Simulation summary

According to DFT-r2SCAN, the (001) surface of orthorhombic HfMoGe (Pnma) (8.3 Å film) has a surface energy per unit area of 2.3 J/m2.
According to vdW-DF3-opt2, the (001) surface of monoclinic Ti₃CuAl₂ (P2/m) (20.5 Å film) (remark: doubtful: it includes the strain energy of another functional's geometry) has a surface energy per unit area of 2.0 J/m2.
According to DFT-r2SCAN, the (110) surface of tetragonal Sc₂RuBi (P4/mmm) (9.2 Å film) has a surface energy per unit area of 1.2 J/m2.
According to BEEF-vdW, the (11-20) surface of BaNiGe2 (R-3m) (14.2 Å film) (remark: doubtful: it includes the strain energy of another functional's geometry) has a surface energy per unit area of 0.7 J/m2.
At the HSEsol level, the (11-20) surface of Hf2NiCu3Ga2 (P3m1) (6.2 Å film) (remark: doubtful: it includes the strain energy of another functional's geometry) shows a surface energy per unit area of 2.1 J/m2.
According to DFT-PBEsol, the (100) surface of tetragonal RbCaSb (P4/nmm) (13.3 Å film) has a surface energy per unit area of 0.5 J/m2.
At the DFT-PBEsol level, the (110) surface of Ti4NbCo5 (P4/mmm) (8.2 Å film) shows a surface energy per unit area of 2.1 J/m2.
At the PET-OMat-S (machine-learned potential) level, the (110) surface of Mo4Cr (I4/m) (4.9 Å film) shows a surface energy per unit area of 3.0 J/m2.
According to optPBE-vdW, the (101) surface of Ir5InAl4 (P4/mmm) (8.8 Å film) (remark: doubtful: it includes the strain energy of another functional's geometry) has a surface energy per unit area of 2.5 J/m2.
According to r²SCAN+SOC, the (001) surface of orthorhombic ordered Ba₀.₇₅Sr₀.₂₅ (Cmcm) (3.4 Å film) (remark: doubtful: it includes the strain energy of another functional's geometry) has a surface energy per unit area of 0.4 J/m2.
According to MACE-MPA-0 (machine-learned potential), the (001) surface of Sc4O5 (I4/m) (4.3 Å film) has a surface energy per unit area of 0.4 J/m2.
At the DFT-HSE06 level, the (112̄0) surface of trigonal ScAu₂Zn₂Ga (P3̄m1) (8.9 Å film) (remark: doubtful: it includes the strain energy of another functional's geometry) shows a surface energy per unit area of 0.9 J/m2.
According to DFT-r2SCAN, the (101̄0) surface of beta-Na₂ThF₆ (10.4 Å film) has a surface energy per unit area of 0.3 J/m2.
According to DFT-PBEsol, the (101̄0) surface of rhombohedral Ba₆IrPt (R3̄) (11.0 Å film) has a surface energy per unit area of 0.4 J/m2.
At the DFT-HSE06 level, the (112̄0) surface of trigonal Y₂ScN₃ (P3̄m1) (6.7 Å film) shows a surface energy per unit area of 2.2 J/m2.
At the r²SCAN+SOC level, the (112̄0) surface of rhombohedral InBiTe₂ (R3m) (13.1 Å film) (remark: doubtful: it includes the strain energy of another functional's geometry) shows a surface energy per unit area of 0.2 J/m2.